We ran r2SCAN+rVV10 on La2N in R-3m, No. 166 and found that its resistivity times mean free path along worst axis is 66.9 ×10⁻¹⁶ Ω m² and its spin polarisation of current is 5 %.
When Ti3MoPd in Cmcm, No. 63 is calculated with r²SCAN, the resistivity times mean free path along worst axis is 36.4 ×10⁻¹⁶ Ω m².
When TiV3Fe4 in P4/mmm, No. 123 is calculated with r²SCAN, the resistivity times mean free path along worst axis is 11.3 ×10⁻¹⁶ Ω m² and the spin polarisation of current is 50 %.
We ran r²SCAN on Ti2Pd9Al in P4/mmm, No. 123 and found that its resistivity times mean free path along worst axis is 33.8 ×10⁻¹⁶ Ω m².
We ran r²SCAN on MgCuAu14 in P4/mmm, No. 123 and found that its resistivity times mean free path along worst axis is 10.5 ×10⁻¹⁶ Ω m².
We ran r2SCAN+rVV10 on SrAg2TeSe4 in Imma, No. 74 and found that its resistivity times mean free path along worst axis is 97.7 ×10⁻¹⁶ Ω m².
When LuOs2Al10 in Cmcm, No. 63 is calculated with r²SCAN, the resistivity times mean free path along worst axis is 46.8 ×10⁻¹⁶ Ω m².
We ran r²SCAN on hexagonal YbCu5 in P6/mmm and found that its resistivity times mean free path along worst axis is 11.9 ×10⁻¹⁶ Ω m².
When Ag6ZnIn in P4/mmm, No. 123 is calculated with r²SCAN, the resistivity times mean free path along worst axis is 10.5 ×10⁻¹⁶ Ω m².
When CaSc5Pd6 in Cmmm, No. 65 is calculated with r²SCAN, the resistivity times mean free path along worst axis is 11.7 ×10⁻¹⁶ Ω m².
When Rh4Sb in I4/m, No. 87 is calculated with r²SCAN, the resistivity times mean free path along worst axis is 12.1 ×10⁻¹⁶ Ω m².
When HfNbMo in I4mm, No. 107 is calculated with r²SCAN, the resistivity times mean free path along worst axis is 14.3 ×10⁻¹⁶ Ω m².
We ran r²SCAN on Sr3CaPd8 in R3m, No. 160 and found that its resistivity times mean free path along worst axis is 30.4 ×10⁻¹⁶ Ω m².
We ran r²SCAN on LaNiSn2 in Cmcm, No. 63 and found that its resistivity times mean free path along worst axis is 24.8 ×10⁻¹⁶ Ω m².
We ran r²SCAN on SrCa3Cu2 in C2/m and found that its resistivity times mean free path along worst axis is 25.1 ×10⁻¹⁶ Ω m².
When Zr2Co3Si in P63/mmc, No. 194 is calculated with r²SCAN, the resistivity times mean free path along worst axis is 20.7 ×10⁻¹⁶ Ω m².
We ran r²SCAN on Ti3Nb13 in Amm2, No. 38 and found that its resistivity times mean free path along worst axis is 6.14 ×10⁻¹⁶ Ω m².
We ran r²SCAN on La3Al4 in Immm, No. 71 and found that its resistivity times mean free path along worst axis is 66.1 ×10⁻¹⁶ Ω m².
When BaPdH4 in Cmcm, No. 63 is calculated with r²SCAN, the resistivity times mean free path along worst axis is 48.2 ×10⁻¹⁶ Ω m².
We ran r²SCAN on ScMgPd2 in P4/mmm, No. 123 and found that its resistivity times mean free path along worst axis is 11.1 ×10⁻¹⁶ Ω m².
We ran r²SCAN on MnCo5Zn6 in Immm, No. 71 and found that its resistivity times mean free path along worst axis is 29.4 ×10⁻¹⁶ Ω m².
When HfCrAl in Amm2, No. 38 is calculated with r²SCAN, the resistivity times mean free path along worst axis is 26.3 ×10⁻¹⁶ Ω m² and the spin polarisation of current is -17 %.
When Tc2H in P-3m1, No. 164 is calculated with r²SCAN, the resistivity times mean free path along worst axis is 7.33 ×10⁻¹⁶ Ω m².
When SrPdAgSb2 in P4/nmm, No. 129 is calculated with r²SCAN, the resistivity times mean free path along worst axis is 43.8 ×10⁻¹⁶ Ω m².